DFT results

Crystal, Space group, Case, Theory, Remark, net spin moment [μ_B/atom], experimental value
V2S5, C2/c, -, r2SCAN+D3(BJ), -, 0.57, -
Mn4C5, I4/m, -, DFT (r2SCAN), -, 0.84, -
Rb3Cr3Se5S, Cm, -, DFT (r2SCAN), -, 0.75, -
PdMn7, Fm-3m, -2% isotropic strain within the (001) plane, MVS, "doubtful: the cells may be in different spin or electronic states, so their differences needn't come from the stated change", 2.00, -
Au3CoNi2O6, C2/m, -, DFT (r2SCAN), not the ground state, 0.17, -
Cs2NiF5, P4/mmm, -3.6% strain applied along the [001] axis, PBEsol+U, -, 0.00, -
rhombohedral LaFeO3, R-3c, -3% uniaxial strain along [0001], optB86b-vdW, -, 0.65, "unstrained LaFeO3 (orthorhombic perovskite, Pnma): saturation moment per atom = 0.0088 μB (single crystal, in a saturating field, weak ferromagnetic moment of canted antiferromagnet, bulk)"
MnFeAl, Fmm2, -, DFT (r2SCAN), doubtful: it relaxed to a cell whose proportions differ from the given one's by over 8%, 0.04, -
VGaF3, Pm-3m, -, TPSSh, -, 0.00, -
corundum-type V2O3, -, "under biaxial strain of -3.6% in the (10-10) plane, other dimensions fixed", DFT (r2SCAN), -, 0.80, -
Hg2MnZnS2Se2, P1, +1.5% isotropic strain within the (001) plane, DFT (r2SCAN), -, 0.00, -
MnPd, Cmmm, -, hybrid DFT (HSE06), not the ground state; doubtful: it relaxed to a cell whose proportions differ from the given one's by over 8%, 2.33, -